DFT results

SrCaNI in P-6m2, No. 187, P3m1 ordered phase, 0% dissimilar pairs; GGA-PBEsol; theoretical band gap E_g: 1.98 eV
Ba2IrZnO6 in Fm-3m, No. 225; HSE (remark: doubtful: the cells may be in different spin or electronic states, so their differences needn't come from the stated change); theoretical band gap E_g: 1.52 eV
MgCu4Sn-type MgYNi4, ε_[110] = -2%, uniaxial; r²SCAN; theoretical band gap E_g: 0.00 eV
Fe2Pd3Pt2Ni in Amm2, -4.5% uniaxial strain along [010], other dimensions held; GGA-PBEsol; theoretical band gap E_g: 0.00 eV